formula	space group	case	functional	quadrupole coupling eQVzz/h of ⁶⁹Ga [MHz]	net spin on the atom (in its Voronoi cell) [electrons]
wurtzite gallium mononitride	P6₃mc, hexagonal	point defect Tiᵢ, charge +3, spin 1/2, about Cs symmetry, nucleus: Ga with 4 N at 1.93 to 2.10 Å, 6.31 Å from the atom with the most spin	PBEsol on HSE06 geometries	33.8	0.001
beta-gallium sesquioxide	C2/m, monoclinic	point defect Nᵢ, charge +2, spin 1/2, about C1 symmetry, nucleus: Ga with 4 O at 1.83 to 1.89 Å, 2.86 Å from the atom with the most spin	PBEsol on HSE06 geometries	14.4	0.004
InGaZnO4	P2/m	Al on Ga's site next to interstitial F, Ga and Zn ordered in rows, charge 0, spin 1/2, about C1 symmetry, nucleus: Ga with 4 O at 1.83 to 1.87 Å, 1.83 Å from the atom with the most spin	DD-PBE0 on HSE06 geometries	-16.3	-0.009